- Ru(cymene)(chd) adsorbed on Ru(0001) precovered with 5.0 O per nm², 1.59 nm² cell, chd: 1,3-cyclohexadiene, cymene: p-cymene: r2SCAN+rVV10//rev-vdW-DF2 (remark: the same calculation in rev-vdW-DF2 missed its lab check on clean surfaces) adsorption energy E_ads (negative = bound) -1.81 eV, ΔE_ads relative to the clean surface (positive = weaker adsorption) 0.53 eV
- NO adsorbed on Rh(111) precovered with 9.9 CO per nm², 1.01 nm² cell: RPBE//rev-vdW-DF2 (remark: the same calculation in rev-vdW-DF2 missed its lab check on clean surfaces) adsorption energy E_ads (negative = bound) -1.15 eV, ΔE_ads relative to the clean surface (positive = weaker adsorption) 0.86 eV